DFT results

compound  case  theory  remark  result
bare NiSi(010) slab cut from the Pnma cell with b as its shortest edge  HfCl4 adsorbed, 1.13 nm² surface unit cell  optB88-vdW//r2SCAN+rVV10  not checked against measurements; includes a rearrangement of the surface; the slab has a lower form  E$_{ads}$ of the molecule (negative = bound) -1.62 eV
TiN(100) (clean surface)  reaction Mo(MeCp)(CO)2(NO) → O* + C8H7MoNO2* (Mo(MeCp)(CO)2(NO) = dicarbonyl(methylcyclopentadienyl)(nitrosyl)molybdenum), 1.16 nm² slab cell, gas phase at 10 Pa  transition-state theory on optB88-vdW//r2SCAN+rVV10  r2SCAN+rVV10 missed its lab check on sticking probabilities  activation energy of the reaction from the adsorbed state, from the local Arrhenius slope at 250 °C 0.44 eV; lg(k/s⁻¹) for the reaction starting from the adsorbed state, 250 °C 8.9; decadic logarithm of the reverse reaction rate constant, k in s⁻¹, at 250 °C -5.0; log10 γ (γ = reaction probability per collision) at 250 °C 0.0
gas-phase reaction InMe2(NEtMe) → InMe2(NHMe) + C2H4  -  CCSD(T)//PBE0-D3(BJ)  not checked against measurements  enthalpy of activation, ΔH‡, at T = 298 K for one step 261.8 kJ/mol
Ge(100)-(2×1) with 0.5 ML OH and 0.5 ML H (one of each on every dimer, OH all on one side of the row)  band of the Ge-O stretch of OH bonded to Ge (3 modes per cell) at the reacting site before the step O-H* + SiMe3(NMe2) → O-SiMe3* + HNMe2, 1.3 nm² supercell  PBEsol  not checked against measurements  infrared band strength per cell for out-of-plane polarisation 79 km/mol
the gas-phase dissociative electron attachment e⁻ + RuBr(CO)2 → Ru(CO)2 + Br⁻  -  r2SCAN-D4//ωB97X-D3(BJ)  not checked against measurements  thermochemical reaction threshold ΔE(0 K) 0.27 eV
bare Mo(110)  C atom (bonded to 2 H and 2 C; C-C 1.51 to 1.52 Å) of intact adsorbed BuNH2, coverage 0.89 per nm²  r2SCAN ΔSCF on r2SCAN+rVV10 geometries  not checked against measurements  core-level C 1s binding-energy shift (relative to C bonded to 2 H and 2 C in gaseous BuNH2, 1.52 and 1.53 Å from its heavy neighbours, after adding the adsorbate-free surface's work function) -0.71 eV; initial-state part of the C 1s shift (relative to C bonded to 2 H and 2 C in gaseous BuNH2, 1.52 and 1.53 Å from its heavy neighbours, after adding the adsorbate-free surface's work function) 1.67 eV; final-state (screening) part of the C 1s shift (relative to C bonded to 2 H and 2 C in gaseous BuNH2, 1.52 and 1.53 Å from its heavy neighbours, after adding the adsorbate-free surface's work function) -2.38 eV
gas-phase reaction Si(OtBu)4 + HF → SiF(OtBu)3 + tBuOH  -  r2SCAN-D4//PBE0-D3(BJ)  not checked against measurements  ΔH$_{rxn}$ at 298 K -38.6 kJ/mol
an N vacancy near the interface of SiO2 on GaN(1-100)  3.4 Å into the GaN from interface 2, at a site bonded to 4 Ga  HSE06  one site in one model  net spin magnetic moment in charge state +1 0.00 μB; d$_{min}$(Ga–Ga) across the vacancy, q = +1 3.05 angstrom
a-InGaZnO$_4$ cooled at a rate of 270 × 10¹² K/s  O atom (bonded to 1 In and 3 Zn; 2.98 Å from the defect) at an O vacancy holding one H (charge +1; as H on metal; the missing O was bonded to 1 In, 1 Ga and 2 Zn; nearest metals Ga at 1.9 Å, In at 2.2 Å, Zn at 2.3 Å, Zn at 2.5 Å and Zn at 3.6 Å)  r2SCAN  not checked against measurements; a learned potential made the glass; includes a lasting rearrangement of the glass; without the cell's charged background, about 0.2 eV higher per unit of positive charge; with the core hole its sign may differ  ΔE$_B$(O 1s, initial state) with respect to the pristine-film O average 0.45 eV; ΔE$_B$(O 1s, initial state) with respect to the same site in the defect-free cell 0.37 eV
amorphous Al$_2$O$_3$ surface bearing 7.2 OH groups per nm²  reaction Mo(MeCp)(CO)2(NO) → Mo(MeCp)(CO)(NO)* + CO (Mo(MeCp)(CO)2(NO) = dicarbonyl(methylcyclopentadienyl)(nitrosyl)molybdenum) at a full inhibitor layer of (dimethylamino)trimethylsilane (bound by SiMe3(NMe2) + H* → SiC3H9* + C2H7N; 2.7 per nm²), less one molecule per cell,, 1.11 nm² surface unit cell  optB88-vdW//r2SCAN+rVV10  not checked against measurements; one patch of a glass that a learned potential made; the slab has a lower form  reaction energy with the products still adsorbed, referenced to the separated reactants -0.82 eV; reaction energy including product desorption, relative to the separated reactants -0.36 eV
low quartz (silicon(IV) oxide)  boron interstitial, charge +3, atom: Si with 4 O at 1.56 to 1.74 Å, 2.4 Å from the defect  r2SCAN  -  ground-state Bader charge of Si 3.20 e; defect-induced change in the Bader charge on silicon -0.03 e
one Mo atom on free-standing graphene with a single C vacancy, at 4% biaxial tension  where it lands  r2SCAN+rVV10  -  Mo Bader charge 1.26 e; μ_Mo (Hirshfeld) 1.74 μB; total magnetic moment 2 μB; shortest molybdenum–carbon distance 1.96 angstrom
clean ruthenium (0001) surface  inhibitor layer of 1-hexyne (bound by BuCCH → C6H9* + ½ H2), 1.57 nm² surface unit cell  rev-vdW-DF2//r2SCAN+rVV10  r2SCAN+rVV10 missed its lab check on layers' densities and losses  maximum coverage before sites run out or added molecules gain over 2.0 eV less than the first 6.3 molecules per nm²
Zn and Hf co-doped wurtzite Al$_{0.75}$Sc$_{0.25}$N (2.08% and 2.08% of cation sites, respectively)  fully relaxed, single Al$_{34}$Sc$_{12}$HfZnN$_{48}$ SQS  r2SCAN+rVV10  -  average Born dynamical charge of Hf transverse to the c axis 3.71 e; mean transverse (Born) effective charge Z*$_T$ of Hf for displacement and polarization along c 4.25 e; average Born dynamical charge of N transverse to the c axis -2.72 e; mean transverse (Born) effective charge Z*$_T$ of N for displacement and polarization along c -2.88 e
H-covered Ir(111) at a coverage of 3.9 H atoms/nm², starting from the clean surface  reaction 1/2 H2(g) → H(surface), surface unit cell of 0.76 nm²  r2SCAN+rVV10  this method missed its lab check  mean ΔE$_{rxn}$ from zero up to this coverage -0.62 eV; coverage-averaged reaction energy, 1.3 nm⁻² → this coverage -0.62 eV
H-covered Si(110)  reaction H* + H* → H2(g) (recombinative desorption) at two bonded surface atoms (Si-H and Si-H), 1.25 nm² cell  HSE06-D3(BJ)//r2SCAN+rVV10 with a CCSD(T) cluster correction  not checked against measurements  reaction energy including product desorption 2.27 eV; reaction energy with products still adsorbed 2.21 eV; desorption energy E$_{des}$ (gaseous product) 0.06 eV
parallel bilayer of H-MoTe2 midway between AbA BcB and AbA CaC stacking  under -4% biaxial strain, stacking listed bottom to top, anions in uppercase  optB86b-vdW  not checked against measurements; sensitive to the choice of valence shells  stacking energy relative to AbA BcB 17.58 meV per unit cell; van der Waals gap (distance between facing atomic planes) 3.671 angstrom
non-crystalline In-Zn oxide of metal composition In:Zn = 2:1  O atom (bonded to 3 In and 1 Zn; 2.79 Å from the defect) at interstitial H (charge +1; as a hydroxyl; nearest metals In at 2.6 Å, Zn at 2.6 Å, In at 2.7 Å, In at 3.1 Å and In at 3.2 Å)  r2SCAN  such values missed their lab check; a learned potential made the glass; includes a lasting rearrangement of the glass  ¹⁷O quadrupolar coupling constant C_Q -3.70 MHz; asymmetry η$_Q$ of the quadrupole coupling tensor 0.76
Co interstitial within a freestanding 2H-MoSe$_2$ monolayer  -  HSE06  the same atoms are lower as another defect; such sites, shapes and spins missed their lab check  net magnetic moment from spin at q = +1 2 μB; nearest-neighbor Co–Mo distance in charge state +1 2.26 angstrom; net Bader charge of Co in the +1 charge state 0.23 e; net magnetic moment from spin at q = 0 1 μB; nearest-neighbor Co–Se distance in charge state 0 2.26 angstrom; net Bader charge of Co in the 0 charge state 0.12 e
reactant adduct in the vapor-phase ligand-exchange step IrF$_6$ + SiH$_2$Cl$_2$ → IrClF$_5$ + SiH$_2$ClF  spin quartet  ωB97M-V//ωB97X-D3(BJ)  not checked against measurements; strong spin-orbit coupling is left out  298 K enthalpy referenced to the isolated reactants 16.3 kJ/mol
gaseous P(iPr)Cl2  name: dichloro(isopropyl)phosphine  binary-encounter-Bethe (BEB) theory on Hartree-Fock orbitals with an ωB97M-V threshold  not checked against measurements  maximum total electron-impact ionization cross section 17.1 Å²; energy of the electron-impact ionisation cross-section maximum 72 eV
Ca and Si co-doped wurtzite AlN (8.33% and 8.33% of cation sites, respectively)  (0001) thin film, in-plane biaxial strain +2%, one Al$_{40}$Ca$_4$Si$_4$N$_{48}$ quasirandom supercell, homogeneous ferroelectric switching along the path through the planar h-BN-like configuration  HSE06 on r2SCAN+rVV10 geometries  not checked against measurements  polarization switching barrier 318.7 meV per formula unit
Ga-doped wurtzite Al$_{0.67}$Sc$_{0.33}$N with Ga on 16.7% of cation sites  (0001) thin film, in-plane biaxial strain -3%, one Al$_{24}$Sc$_{16}$Ga$_8$N$_{48}$ quasirandom supercell, homogeneous ferroelectric switching along the path through the planar h-BN-like configuration  r2SCAN+rVV10  -  saddle-point volume per cation site 20.96 Å³; axial ratio c/a of the saddle-point configuration 1.517; computed band gap (at the transition state) 2.30 eV
amorphous InGaZnO_x (In/Ga/Zn molar ratio 2/1/2)  In atom (bonded to 6 O; 2.87 Å from the defect) at interstitial H (charge +1; as a hydroxyl; nearest metals In at 2.5 Å, Ga at 2.7 Å, In at 2.7 Å, In at 2.9 Å and Ga at 2.9 Å)  r2SCAN  not checked against measurements; a learned potential made the glass; without the cell's charged background, about 0.2 eV higher per unit of positive charge; with the core hole its sign may differ  ΔE$_B$(In 1s, initial state) with respect to the pristine-film In average 0.21 eV; ΔE$_B$(In 1s, initial state) with respect to the same site in the defect-free cell 0.23 eV
wurtzite aluminium nitride  nickel interstitial migration, path: the lowest for long-range travel within one plane, charge +2  PBEsol  the supercell may bias an open shell's anisotropy; not checked against measurements  ∂E$_m$/∂ε$_{biax}$ in the (001) plane, tensile strain positive 36 meV/%; lowest (signed) strain coefficient of the migration energy among orientations, under uniaxial tension along [100] 9 meV/%; maximum strain derivative of the migration barrier over orientations, uniaxial stress along [100] (tensile strain positive) 21 meV/%
TiN(111) having a complete layer of O at the next N positions with H on one O in three, as against amorphous HfO$_2$ with 6.7 OH/nm²  initial uptake of MoO2Cl2 after the inhibitor butanethiol (100 Pa; a full layer wherever it stays), gas-phase precursor at a pressure of 10 Pa  transition-state theory on optB88-vdW//r2SCAN+rVV10 (no better than guessing on published processes)  r2SCAN+rVV10 missed its lab check on sticking probabilities; first steps on ideal surfaces, not a film's selectivity; one patch of a glass that a learned potential made; the limits are for a further step that takes 1 s or no time; this approach missed its lab check on selectivity; uptake on oxidised TiN is rough  log₁₀ of uptake rate on oxidized TiN over HfO$_2$ (lower limit, 250 °C) -1.2; upper bound of the log10 uptake-rate ratio of oxidised TiN to HfO$_2$ at 250 °C 3.2
perovskite CaZrO3  (001) film at +3% biaxial strain, space group Cc, pseudocubic axes a ≤ b  LDA  the same calculation in r2SCAN+rVV10 missed its lab check; r2SCAN+rVV10 missed a lab check of how strain shifts anatase's soft mode  frequency of the soft mode polarized along a 220 cm⁻¹; soft-mode frequency along the b axis 192 cm⁻¹; soft-mode frequency along the c axis 262 cm⁻¹; proportion of the ionic dielectric response along a arising from the soft phonon 0.12; soft-mode dielectric strength normalised to the sum over all polar phonons (E ∥ b) 0.10; Δε$_{soft}$/ε$_{ion}$ along c 0.22
gaseous SeO2(OH)2⁻  doublet, anion of: dihydroxodioxoselenium  ωB97X-D3(BJ)  -  q$_{Hirshfeld}$(Se) 0.49 e; Hirshfeld partial charge of each terminal O ligand at the Se center -0.48 e; Hirshfeld partial charge of each hydroxide ligand -0.27 e; Se Hirshfeld spin population 0.32; Hirshfeld spin density on each terminal O of the central Se atom 0.09; spin population of each hydroxido ligand (Hirshfeld) 0.25
gaseous Mg(CF3)2  name: bis(trifluoromethyl)magnesium  ωB97M-V//ωB97X-D3(BJ)  not checked against measurements  vertical ionization potential 10.66 eV; adiabatic ionization energy (rearranged cation) 9.44 eV; EA_vert 0.33 eV; EA_adiab 1.28 eV; E(neutral) − E(anion) at the anion's equilibrium geometry 2.00 eV
attack of H$_3$PO$_4$(aq) that breaks the Si–N bond of Si(NH$_2$)$_2$F-NHSiH$_3$ (a cluster representing silicon nitride)  4 additional explicit water molecules, 1 M etchant, associative mechanism  ωB97M-V/C-PCM//B3LYP-D4  this method missed its lab check  ΔG(INT3, adduct) vs. separated reactants at 25 °C -49.5 kJ/mol; free energy of the adduct INT4 relative to the isolated reactants at 25 °C -59.7 kJ/mol; Gibbs free energy of the fifth transition state (2 H transfers) relative to the separated reactants at 25 °C -47.6 kJ/mol; G$_{rel}$ of the 5th intermediate (adduct, T = 25 °C, referenced to separated reactants) -80.9 kJ/mol; Gibbs energy of the sixth activated complex (Si-N cleavage) minus the summed Gibbs energies of the isolated reactants at 25 °C -40.9 kJ/mol; relative Gibbs energy of the post-reaction complex (25 °C, separated reactants as zero) -84.2 kJ/mol
formation of TiBr$_3$ and SiBrCl$_3$ from TiBr$_4$ and SiCl$_3$ via gas-phase abstraction  -  PW6B95-D3(BJ)//ωB97X-D3(BJ)  the same calculation in ωB97M-V missed its lab check on transition metals' reaction enthalpies  Δ$_r$H(298 K) -80.5 kJ/mol
amorphous Ga-Zn oxide (Ga:Zn = 5:1)  O atom (bonded to 2 Ga and 1 Zn; 3.75 Å from the defect) at an O vacancy holding one H (charge +1; as H on metal; the missing O was bonded to 3 Ga; nearest metals Ga at 1.7 Å, Ga at 1.8 Å, Ga at 2.2 Å, Ga at 3.5 Å and Ga at 3.5 Å)  r2SCAN  not checked against measurements; a learned potential made the glass; without the cell's charged background, about 0.2 eV higher per unit of positive charge; with the core hole its sign may differ  ΔE$_B$(O 1s, initial state) with respect to the pristine-film O average 0.23 eV; ΔE$_B$(O 1s, initial state) with respect to the same site in the defect-free cell 0.06 eV